Computed values

At the BEEF-vdW level, Cu3AsSe4 (I-42m) shows an average DOS within approximately ±0.4 eV of the Fermi level of 0.482 states/eV per atom.

According to N12, tetragonal Zr4CoNi intermetallic (I422) has an average DOS within approximately ±0.4 eV of the Fermi level of 1.249 states/eV per atom.

According to DFT-r2SCAN, triclinic Co4Sb4Te3S (P1) (remark: doubtful: the average over energy may be far from the value at the Fermi level itself, and can even change the other way) has an average DOS within approximately ±0.4 eV of the Fermi level of 0.274 states/eV per atom.

At the DFT-r2SCAN level, neutral Co on the Mg site in cubic MgTaRuCo intermetallic (F-43m) (32-atom supercell) shows an average DOS within approximately ±0.4 eV of the Fermi level of 0.247 states/eV per atom, an electron spin polarization in an energy window around E_F of 36.28 %, a total magnetization of the cell of 3.208 μ_B and a highest spin moment of any atom of 2.025 μ_B.

At the r²SCAN+rVV10 level, a N-on-O substitution in infinite-layer SrCuO2 (substitution level 1/16) shows an average DOS within approximately ±0.4 eV of the Fermi level of 0.300 states/eV per atom.

At the DFT-r2SCAN level, O substituting for N in MgLa4N (P-1) (1 in 6) shows an average DOS within approximately ±0.4 eV of the Fermi level of 0.995 states/eV per atom.

At the DFT (LDA) level, rhombohedral hafnium zirconium tungsten carbide HfZr3WC5 (R3m) shows an average DOS within approximately ±0.4 eV of the Fermi level of 0.245 states/eV per atom.

At the DFT-HSE06 level, tetragonal PtCu6Zn intermetallic (P4/mmm) shows an average DOS within approximately ±0.4 eV of the Fermi level of 0.219 states/eV per atom.

At the DFT-HSE06 level, tetragonal BaSrBi intermetallic (P4/nmm) shows an average DOS within approximately ±0.4 eV of the Fermi level of 0.946 states/eV per atom.

According to DFT-PBEsol, Ir substituting for Ti in Ti3Se4 (P63/m) (1 in 12) has an average DOS within approximately ±0.4 eV of the Fermi level of 0.634 states/eV per atom.

According to r²SCAN+rVV10, tetragonal MnIr2Al3 intermetallic (P4/mmm) has an average DOS within approximately ±0.4 eV of the Fermi level of 0.301 states/eV per atom, an electron spin polarization in an energy window around E_F of -19.35 % and a highest spin moment of any atom of 3.031 μ_B.

At the DFT (LDA) level, a neutral As vacancy in trigonal AsP (P3m1) (36-atom supercell) shows an average DOS within approximately ±0.4 eV of the Fermi level of 0.226 states/eV per atom.

At the DFT-r2SCAN level, monoclinic ruthenium rhodium iron phosphide RuRhFe2P4 (Pm) shows an average DOS within approximately ±0.4 eV of the Fermi level of 0.312 states/eV per atom, an electron spin polarization in an energy window around E_F of 3.18 % and a highest spin moment of any atom of 0.790 μ_B.

According to rMS-RPBEl, tetragonal La4Al3FeC4N4 (I-42m) has an average DOS within approximately ±0.4 eV of the Fermi level of 0.220 states/eV per atom, an electron spin polarization in an energy window around E_F of -56.80 % and a highest spin moment of any atom of 1.907 μ_B.

At the DFT-PBEsol level, tetragonal DyTi2In4 intermetallic (I4/mmm) shows an average DOS within approximately ±0.4 eV of the Fermi level of 1.542 states/eV per atom, an electron spin polarization in an energy window around E_F of -40.62 % and a highest spin moment of any atom of 4.659 μ_B.

At the TM level, ZrWC2 (P3) shows an average DOS within approximately ±0.4 eV of the Fermi level of 0.427 states/eV per atom.

At the HISS level, trigonal MgZrPd intermetallic (P31m) (remark: doubtful: the average over energy may be far from the value at the Fermi level itself, and can even change the other way) shows an average DOS within approximately ±0.4 eV of the Fermi level of 0.640 states/eV per atom.

At the DFT-PBEsol level, a Se-on-Te substitution (next to 3 Ca and 3 La) in hexagonal calcium lanthanum telluride CaLa3Te4 (P63/mmc) (x_Se = 12.5%) shows an average DOS within approximately ±0.4 eV of the Fermi level of 0.576 states/eV per atom.

At the DFT-HSE06 level, a Si-on-Al substitution (site 2 of 3) in orthorhombic MnAl6 intermetallic (Cmcm) (x_Si = 8.33%) shows an average DOS within approximately ±0.4 eV of the Fermi level of 0.255 states/eV per atom.

According to DFT-HSE06, Mo substituting for Zr (site 2 of 2) in Zr4AuC2As (P-6m2) (1 in 16) has an average DOS within approximately ±0.4 eV of the Fermi level of 0.403 states/eV per atom.

According to TM, monoclinic In3Au2Sb3P2 (C2/m) has an average DOS within approximately ±0.4 eV of the Fermi level of 0.474 states/eV per atom.

According to vdW-DF3-opt1, a neutral Mo vacancy in orthorhombic tantalum niobium molybdenum silicide TaNb2Mo2Si10 (Fmmm) (45-atom supercell) has an average DOS within approximately ±0.4 eV of the Fermi level of 0.369 states/eV per atom.

According to vdW-DF3-opt1, orthorhombic Rh5Al intermetallic (Cmmm) has an average DOS within approximately ±0.4 eV of the Fermi level of 1.149 states/eV per atom.

At the MS-PBEl level, a neutral Ge interstitial in Sr2Au4ZnGe3 (P-4m2) (30-atom cell) shows an average DOS within approximately ±0.4 eV of the Fermi level of 0.354 states/eV per atom.

At the DFT-HSE06 level, MgScHfFe (P4mm) shows an average DOS within approximately ±0.4 eV of the Fermi level of 0.551 states/eV per atom.

At the DFT-r2SCAN level, Nb on a lattice site in Ni (substitution level 1/27) shows an average DOS within approximately ±0.4 eV of the Fermi level of 1.119 states/eV per atom, an electron spin polarization in an energy window around E_F of -70.43 % and a highest spin moment of any atom of 0.848 μ_B.

At the rev-vdW-DF2 level, a neutral vanadium vacancy in monoclinic titanium vanadium carbide Ti3V2C5 (C2/m) (30-atom supercell) shows an average DOS within approximately ±0.4 eV of the Fermi level of 0.329 states/eV per atom.

At the DFT-r2SCAN level, a neutral O vacancy (site 4 of 6) in Sc3ZrO6 (P21/m) (40-atom cell) shows an average DOS within approximately ±0.4 eV of the Fermi level of 0.104 states/eV per atom.

At the r²SCAN+rVV10 level, a Sb-on-S substitution in trigonal Nb2W2STe7 (P3m1) (substitution level 1/4) shows an average DOS within approximately ±0.4 eV of the Fermi level of 0.489 states/eV per atom.

At the r²SCAN+rVV10 level, orthorhombic Fe5Sb2As2 (Imm2) shows an average DOS within approximately ±0.4 eV of the Fermi level of 0.578 states/eV per atom, an electron spin polarization in an energy window around E_F of -29.98 % and a highest spin moment of any atom of 2.886 μ_B.

At the DFT-PBEsol level, EuIrPt (Imma) shows an average DOS within approximately ±0.4 eV of the Fermi level of 2.580 states/eV per atom, an electron spin polarization in an energy window around E_F of 80.31 %, a highest spin moment of any atom of 6.454 μ_B and a mixing energy relative to EuPt2 and EuIr2 in the Fd-3m structure of 10.35 meV per atom.

At the DFT-r2SCAN level, tetragonal Ba2Mg4InGa3 intermetallic (P-4m2) shows an average DOS within approximately ±0.4 eV of the Fermi level of 0.591 states/eV per atom.